* wurtzite-derived magnesium germanium nitride(010) surface, 6.6 Å thick film: GGA-PBEsol electron affinity 3.44 eV
* orthorhombic hafnium silicate(010) surface (space group Cmmm), 13.0 Å thick film: DFT-LDA electron affinity 6.24 eV